First-principles data

DFT-LDA predicts that 24R-SiC [R3m] has a formation energy of -0.27 eV per atom. Experimentally, SiC (phase not stated) has a formation enthalpy of -15.2 kcal/mol.

PET-OMat-S (machine-learned potential) gives TaSnSe2Te2 [No. 8] (remark: doubtful: it includes the strain energy of another functional's geometry) a formation energy of -0.31 eV per atom.

DFT (PBEsol) gives TaCrC2 [No. 123] a formation energy of -0.21 eV per atom.

DFT (PBE) predicts that ZnHgS2 [No. 156] (remark: doubtful) has a formation energy of -0.46 eV per atom.

DFT (PBEsol) gives Al3PAs2 [No. 156] a formation energy of -0.49 eV per atom.

PBE+D3 predicts that Hg3PAs [P-6m2] has a formation energy of 0.28 eV per atom.

rSCAN predicts that InAuTe2 [No. 140] (remark: doubtful: it includes the strain energy of another functional's geometry) has a formation energy of 0.12 eV per atom.

PET-OMAD-S (machine-learned potential) gives YSc4N5 [No. 166] a formation energy of -2.02 eV per atom.

DFT (PBE) gives NbScBa2O6 [No. 38] a formation energy of -3.08 eV per atom.

DFT (PBE) predicts that CrK7Sb4 [No. 31] has a formation energy of -0.27 eV per atom.

r2SCAN meta-GGA gives Sn2AlAgNa4 [No. 12] (remark: doubtful: it includes the strain energy of another functional's geometry) a formation energy of -0.19 eV per atom.

MACE-MPA-0 (machine-learned potential) predicts that Al4CoPt [No. 123] has a formation energy of -0.55 eV per atom.

DFT (PBE) gives Ta3Ca2NaO10 [No. 123] a formation energy of -2.82 eV per atom.

r2SCAN meta-GGA gives BiP [No. 160] a formation energy of 0.09 eV per atom.

r2SCAN meta-GGA gives Nb2TiHf2N5 [No. 71] (remark: doubtful: it includes the strain energy of another functional's geometry) a formation energy of -1.59 eV per atom.

PBE+U gives Li2GdCu9 [P4/mbm] a formation energy of -0.11 eV per atom.

rVV10 gives Mo3WTe8 [No. 44] a formation energy of -0.13 eV per atom.

LAK gives Pb2Sn3Si [No. 8] a formation energy of 0.16 eV per atom.

DFT (PBEsol) predicts that NbSiC2 [No. 160] has a formation energy of 0.12 eV per atom.

PET-OMat-S (machine-learned potential) predicts that NiIr2HfSi4 [No. 6] has a formation energy of -0.43 eV per atom.

SCAN predicts that PtNiCu3 [P3m1] (remark: doubtful: it includes the strain energy of another functional's geometry) has a formation energy of 0.14 eV per atom.

DFT (PBE) predicts that La3Si2N3O4 [No. 71] has a formation energy of -2.19 eV per atom.

optB88-vdW gives Zr2Ba3O7 [No. 139] a formation energy of -3.56 eV per atom.

DFT-LDA gives Nb3TaAs2P2 [No. 8] (remark: doubtful: it includes the strain energy of another functional's geometry) a formation energy of -0.91 eV per atom.

SevenNet-0 (machine-learned potential) predicts that HfCa6O8 [No. 225] has a formation energy of -3.12 eV per atom.

LAK predicts that GaIn3Te2Se2 [No. 22] (remark: doubtful: it includes the strain energy of another functional's geometry) has a formation energy of -0.42 eV per atom.

DFT (PBE) predicts that SnPbSTe [No. 25] has a formation energy of -0.35 eV per atom.

MACE-MPA-0 (machine-learned potential) predicts that GaTiO3 [Pm-3m] has a formation energy of -2.06 eV per atom.

DFT-LDA predicts that ZrHfO4 [No. 59] (remark: doubtful: it includes the strain energy of another functional's geometry) has a formation energy of -3.83 eV per atom.

r2SCAN+rVV10 predicts that Tl2ClI [No. 38] has a formation energy of -1.02 eV per atom.

DFT-LDA gives SnSi3C2Ge2 [No. 8] (remark: doubtful: it includes the strain energy of another functional's geometry) a formation energy of 0.34 eV per atom.

PBE+D3(BJ) gives Bi5SbS6 [No. 156] a formation energy of -0.35 eV per atom.